[PBEsol + Boltzmann transport with a constant mean free path] Heusler Pd2HfAl (Fm-3m, No. 225), at the r2SCAN equilibrium geometry (remark: the same calculation in r2SCAN missed its lab check; the lattice has imaginary phonons at 295 K in one or more functionals): 295 K ordinary Hall coeff. (low field, − for electrons, + for holes) = 0.137 ×10⁻¹⁰ m³/C
[LAK + Boltzmann transport with a constant mean free path] LuAuSi (P-6m2, No. 187), at the r2SCAN equilibrium geometry (remark: the same calculation in r2SCAN missed its lab check; the mean Hall coefficient's sign depends on the scattering that is assumed): ordinary RH at 295 K (H ∥ a, low-field limit, negative if electron-like) = -30.9 ×10⁻¹⁰ m³/C, ordinary weak-field Hall coefficient at 295 K with the field along the c axis (negative for electron-like carriers) = 18.2 ×10⁻¹⁰ m³/C, directionally averaged low-field Hall coefficient R0 at T = 295 K = -14.5 ×10⁻¹⁰ m³/C
[LAK + Boltzmann transport with a constant mean free path] B1 YTe, at the r2SCAN equilibrium geometry (remark: the same calculation in r2SCAN missed its lab check; without dispersion, so weakly bound layers or chains may lie too far apart; the lattice has imaginary phonons at 295 K in one or more functionals): 295 K ordinary Hall coeff. (low field, − for electrons, + for holes) = -2.90 ×10⁻¹⁰ m³/C
[PBEsol + Boltzmann transport with a constant relaxation time] Ti3Ni4 (R-3, No. 148), at the r2SCAN equilibrium geometry (remark: the same calculation in r2SCAN missed its lab check on Hall coefficients for a constant mean free path): ordinary RH at 295 K (H ∥ a, low-field limit, negative if electron-like) = 2.36 ×10⁻¹⁰ m³/C, ordinary weak-field Hall coefficient at 295 K with the field along the c axis (negative for electron-like carriers) = 1.65 ×10⁻¹⁰ m³/C, directionally averaged low-field Hall coefficient R0 at T = 295 K = 2.13 ×10⁻¹⁰ m³/C